In2TeS in P21/m by WC (remark: doubtful: it includes the strain energy of another functional's geometry) -> configurational energy (Fmmm ordering taken as zero) -13.54 meV per atom
TlGaSeTe in No. 46 by MACE-MPA-0 (machine-learned potential) -> configurational energy (Fmmm ordering taken as zero) -0.312 meV per atom